Simulation summary

aluminum trifluoride (AlF3), PKA on the F sublattice, α-AlF3, CN 2 (Al), 176-atom box at 0 K, [-0.58 -0.37 0.94 1] recoil 82° from the nearest neighbour bond, impact parameter 0.9 Å on the F atom 2.8 Å away along the path, one trajectory, PKA energy 18.8 eV by r2SCAN (remark: not checked against measurements) → stored energy E_stored of the displacement damage after structural relaxation 5.33 eV
tungsten diselenide (WSe2), PKA on the Se sublattice, 2H polytype, 3 W bonds, 150-atom cell, 0 K, lattice relaxed with r2SCAN+rVV10, recoil direction [0.8 -1 0.2 -0.14], 60° from a bond, straight path passing 1.5 Å from the Se atom 3.0 Å ahead, single trajectory, initial kinetic energy 15.7 eV by PBEsol on r²SCAN geometries (remark: not checked against measurements) → stored energy E_stored of the displacement damage after structural relaxation 6.18 eV
ordered In0.5Ga0.5As, PKA on the In sublattice, CuAu-ordered zinc blende, PKA bonded to 4 As, 144-atom supercell, 0 K, recoil along [-0.48 -0.73 1], 14° from the nearest bond direction, impact parameter 0.6 Å to the As atom 2.5 Å ahead, single trajectory at E_PKA = 10.9 eV by PBEsol on r²SCAN geometries (remark: not checked against measurements) → stored energy E_stored of the displacement damage after structural relaxation 4.42 eV
aluminum arsenide (AlAs) [F-43m, cubic], PKA on the Al sublattice, struck atom coordinated to 4 As, 144 atoms per cell, 0 K, momentum transfer along [-1 1 0.2], 43° off the direction to a bonded atom, Al lying 4.0 Å downrange at a lateral offset of 0.6 Å by r²SCAN molecular dynamics (remark: not checked against measurements) → total formation energy of the relaxed defects left by a recoil of 10.9 eV 5.43 eV, total formation energy of the relaxed defects left by a recoil of 11.9 eV 5.43 eV
tungsten disulphide (WS2), PKA on the W sublattice, 2H structure, 6-fold S coordination, 150 atoms per simulation cell, 0 K, r2SCAN+rVV10 lattice, initial velocity ≈3° from [0001] and 48° from one of the atom's outgoing bond vectors, along a line missing the S 4.7 Å ahead by 0.2 Å by r²SCAN molecular dynamics (remark: not checked against measurements; run without spin, though a magnetic state lies lower) → total formation energy of the relaxed defects left by a recoil of 15.7 eV 8.28 eV
indium(III) phosphide (InP) [F-43m, cubic], PKA on the In sublattice, struck atom coordinated to 4 P, 144 atoms per cell, 0 K, momentum transfer along [0.34 0.92 -1], 49° off the direction to a bonded atom, In lying 4.0 Å downrange at a lateral offset of 1.0 Å by r²SCAN molecular dynamics (remark: not checked against measurements) → total formation energy of the relaxed defects left by a recoil of 14.3 eV 5.48 eV